First-principles data

| formula | system | theory | remark | Fermi contact hyperfine coupling a$_{iso}$ of ¹⁷O [MHz] | anisotropic part b of the ¹⁷O hyperfine interaction (A∥ = a$_{iso}$ + 2b) [MHz] |
|---|---|---|---|---|---|
| β-gallium sesquioxide | nearest-neighbor C$_{O}$–Ca$_{Ga}$ pair, charge 0, spin 1/2, on the O site with 3 Ga at a mean 1.91 Å and the Ga site with 6 O at a mean 2.00 Å, about C1 symmetry, nucleus: O with 3 Ga at 1.84 to 1.91 Å, 2.93 Å from the atom with the most spin | r2SCAN on HSE06 geometries | in a test radical the isotropic part was over 25% off the all-electron value | -21.5 | -4.67 |